First-principles data

* S2 Sc2 Te1 (space group Immm), (001) biaxial strain, ε = +3%: GLLB-SC effective mass of electrons 0.69 m_e
* Ac2 O4 Zn1 (space group I4/mmm), (001) biaxial strain, ε = +0.5%: r²SCAN effective mass of electrons 0.50 m_e
* C6H6BFO2 (space group P21/c), +2% biaxial (010) strain at constant perpendicular cell length: HSE06+D3 effective mass of electrons 2.92 m_e
* C22H12N2O2S (space group P-1), under 4 GPa pressure: rVV10 (remark: doubtful) effective mass of electrons 4.14 m_e
* tin(II) oxalate (SnC2O4) (space group C2/c): rev-vdW-DF2 (remark: doubtful) effective mass of electrons 4.20 m_e
* gamma-tellurium dioxide (space group P212121), under +4.5% shear between [010] and [100]: LDA effective mass of electrons 0.70 m_e
* chalcopyrite copper gallium telluride, +3% [100] uniaxial strain: optB88-vdW (remark: doubtful: the gap is so narrow that the bands may be inverted) effective mass of electrons 0.04 m_e
* Hf2 Li1 O6 Sc1 (space group R3), in the LiScPb2O6 lattice: r²SCAN effective mass of electrons 1.89 m_e
* Al2 In1 N6 Sc3 (space group Amm2): GGA-PBEsol (remark: doubtful) effective mass of electrons 0.30 m_e
* scheelite lutetium niobate, (001) biaxial strain, ε = +1.6%: HSE effective mass of electrons 2.10 m_e
* Al5 As3 In1 P3 (space group P3m1), -2.25% [11-20] uniaxial strain: GLLB-SC effective mass of electrons 0.34 m_e
* C4 Si3 (space group C2/m), under +3% shear between [100] and [010]: GFN1-xTB (tight binding) effective mass of electrons 0.64 m_e
* PZT 75/25 (Pb4Zr3TiO12) (space group P4/mmm), under 2 GPa pressure: r²SCAN effective mass of electrons 0.85 m_e
* RbIrS2 (space group P-3m1): LDA effective mass of electrons 0.41 m_e
* Au2 Cd1 Ge1 S4 (space group Pmn21), (100) biaxial strain, ε = -0.8%: r²SCAN effective mass of electrons 0.52 m_e
* Ge1 S10 Si1 Tl4 (space group P1): GGA-PBEsol effective mass of electrons 0.21 m_e